crystal & system & method & remark & oxygen K-edge photoabsorption onset (defined by σ reaching 0.25 Mb) [eV] & absorption-weighted mean photon energy ⟨E⟩ at the O K edge from 528 to 548 eV [eV] & O K-edge NEXAFS peak position (1st of 3) [eV] & O K-edge photoabsorption peak location (no. 2 of 3) [eV] & O K-edge XAS peak energy E_peak (3rd of 3) [eV] \\
\hline
InGaZnO4 (amorphous, low density, 5.53 g/cm³) & O atom (neighbours Zn at 1.96 Å (which has 4 O), In at 2.08 Å (4 O), In at 2.13 Å (5 O), In at 2.46 Å (5 O); 2.51 Å from the defect) at an O vacancy (charge +2; the missing O was bonded to 1 In, 1 Ga and 1 Zn; nearest metals Ga at 2.0 Å, Zn at 2.1 Å, In at 2.3 Å, Ga at 2.6 Å and Ga at 3.3 Å), 1 eV broadening applied, energy calibrant: measured ZnO peak & r2SCAN with half a core hole & such values missed their lab check; a learned potential made the glass; includes a lasting rearrangement of the glass & 531.23 & 538.24 & 535.7 & 537.6 & 541.8 \\